Computed values

- In2ScS4 [Imma], Sn dopant on an In site (4-fold site), sublattice concentration 1/8: rev-vdW-DF2 near-Fermi-level density of states (DOS, window half-width ≈ 0.4 eV) 0.286 states/eV per atom
- ZnFeY2C [P4/mmm], Cu dopant on a Fe site, sublattice concentration 1/6: r2SCAN meta-GGA near-Fermi-level density of states (DOS, window half-width ≈ 0.4 eV) 0.498 states/eV per atom
- CaVCrB6 [Imm2]: r2SCAN+rVV10 near-Fermi-level density of states (DOS, window half-width ≈ 0.4 eV) 0.361 states/eV per atom, enthalpy of mixing ΔH_mix from the Immm end members CaCr2B6 and CaV2B6 3.083 meV/atom
- Al10Cu2Pt3 [I4/mmm], neutral missing Al atom (next to 4 Cu), cell size N_atoms = 30: HSE06 hybrid DFT near-Fermi-level density of states (DOS, window half-width ≈ 0.4 eV) 0.334 states/eV per atom